[DFT-r2SCAN] hexagonal CsB₂C₁₂ [P6/m, #175]: theoretical E_g = 0.00 eV
[DFT-HSE06] monoclinic gallium(III) sulfide [Cc, #9]: theoretical minimum direct band gap = 2.95 eV; vs experiment: band gap 3.2 eV
[DFT-r2SCAN] SmAl2C2 [Pnma] (remark: 4f moments left out): magnetization M = 0.00 μB/atom
[DFT-HSE06] monoclinic MgGa₆Al₅Nb₃O₂₄ [Cm, #8]: theoretical minimum direct band gap = 2.10 eV
[HSE06 with spin-orbit coupling] trigonal indium(III) selenide [P3̄m1, #164]: ΔE_g (smallest vertical gap minus band gap, HSE06 with SOC) = 0.53 eV, HSE06 band gap reduction due to spin-orbit coupling = 0.01 eV
[DFT-r2SCAN] orthorhombic Ti₃TaFe₂NiIrAs₄ [Pmm2, #25]: enthalpy of formation = -0.70 eV per atom
[DFT-HSE06] rhombohedral Ca₃Al₂Si₂Te₂ [R3̄m, #166]: theoretical minimum direct band gap = 0.70 eV, ρ = 3.48 g/cm3, formation energy with respect to competing phases = 35 meV/atom
[DFT-r2SCAN] hexagonal LiAgPb [P6₃/mmc, #194]: magnetization M = 0.00 μB/atom
[Meep, on r²SCAN+U] MnRhO4 [P21/c]: extinction ratio of the wire grid at 365 nm = 20.0 dB, transmittance of the wire-grid polariser at a wavelength of 365 nm = 69 %
[Boltzmann equation in PET-MAD, on a structure that the potential relaxed and DFT didn't] hexagonal AlNb₃O₆ [P6₃22, #182], temperature: 300: fractional contribution of the wave-like channel to κ_ph at room temperature from the BTE using a machine-learning potential (MLP) = 1.74 %, τ_4ph⁻¹/τ_tot⁻¹ for heat-carrying phonons at room temperature (machine-learned potential, Boltzmann equation) = 1.6 %, phonon mean free path at 50% cumulative lattice thermal conductivity at room temperature (BTE, machine-learning potential) = 51.3 nm, κ_lat (a axis, 300 K, MLIP-BTE) = 26.60 W/(m·K), κ_L along b at room temperature (BTE, MLIP) = 26.60 W/(m·K), κ_L,c(300 K) from MLIP + phonon BTE = 12.92 W/(m·K)
[r²SCAN with the gap of HSE06, with independent particles] tetragonal Mg₂ZnN₂ [I4/mmm, #139]: k (film, λ = 193 nm) = 1.09, film refractive index at 193 nm = 2.29
[at 0 K, r²SCAN] LaGaN2 [I-42d]: max. clamped EO coefficient r_ij = 5.89 pm/V, largest clamped electro-optic figure of merit n³r/ε with ε along the field = 5.04 pm/V, maximum clamped electro-optic figure of merit n³r = 124.9 pm/V